Calculated properties

formula  space group  system  theory  remark  isotropic ¹⁴N hyperfine coupling a [MHz]  axial ¹⁴N hyperfine coupling b (A∥ = a + 2b) [MHz]
β-Si3N4  P63/m  C on N's site, charge 0, spin 1/2, on the N site with 3 Si at a mean 1.73 Å, about C3h symmetry, nucleus: N with 3 Si at 1.73 to 1.74 Å, 2.88 Å from the atom with the most spin, mean of 6 alike  r2SCAN on HSE06 geometries  in a test radical the isotropic part was over 25% off the all-electron value  2.39  0.88